DFT results

ordered W0.75Mo0.25O3 (space group #107), under biaxial strain of +1% in the (001) plane, other dimensions fixed
functional: HSE06@PBE
calculated minimum direct band gap: 1.975 eV